We ran Boltzmann equation in r2SCAN+rVV10 on ordered Sn0.5Ge0.5Te (space group P2/m, #10) and found that its fraction of the phonon thermal conductivity carried by interband tunneling at 300 K (r2SCAN BTE) is 2.70 % and its mean relative phonon linewidth at 300 K (BTE, r2SCAN) is 1.58 %.